Calculated properties

compound & system & functional & remark & result \\
\hline
thermal ALD MoSi$_{2}$ grown on Si-terminated (10$\bar{1}$1) hexagonal MoSi$_{2}$ with MoF$_{6}$, Si$_{2}$Cl$_{6}$ and H$_{2}$ dosed in that order & doses: 10 Pa for 2 s then 100 Pa for 10 s then 100 Pa for 10 s, with 5 s purges & a mean-field microkinetic model on RPBE//rev-vdW-DF2 (worse than guessing on published processes) & this model missed its lab check; saturation is unsure, as dense layers rebuild the surface; no growth of MoSi2; that may be false, as this functional puts deposition too far uphill & net Mo growth per cycle at 100 °C 0.00 atoms/nm²; net Si growth per cycle at 100 °C -0.0083 atoms/nm²; net Mo growth per cycle at 200 °C 0.00 atoms/nm²; net Si growth per cycle at 200 °C 0.00 atoms/nm²; net Mo growth per cycle at 300 °C 0.00 atoms/nm²; net Si growth per cycle at 300 °C 0.00 atoms/nm² \\
Mo growth on the Mo(110) surface by thermal ALD with HMoCp(CO)3/H$_{2}$O cycles & doses: 10 Pa for 2 s then 100 Pa for 10 s, with 5 s purges & a mean-field microkinetic model on rev-vdW-DF2 (worse than guessing on published processes) & this model missed its lab check; the model has no sink for the precursor's carbon, so any that stays limits growth; saturation is unsure, as dense layers rebuild the surface; self-limited growth, with solid MoC favoured & net Mo growth per cycle at 400 °C 1.8 atoms/nm² \\